Calculated properties

r2SCAN+rVV10 run on rhombohedral Ba8BiSb3I4 (No. 166) finished: nearest-neighbour bond length d(Ba–Sb) = 3.43 angstrom, nearest-neighbour bond length d(Ba–Bi) = 3.45 angstrom, nearest-neighbour bond length d(Ba–I) = 3.70 angstrom